{"compound": "CoAuSb₂", "space_group": "P-3m1, no. 164", "method": "r2SCAN", "formation energy [eV per atom]": -0.01}
{"compound": "C₁₀H₁₈N₄O₄S₃", "space_group": "P-1, no. 2", "method": "HSE06", "calculated minimum direct energy gap [eV]": 5.04, "calculated electronic band gap Eg with SOC included [eV]": 4.99}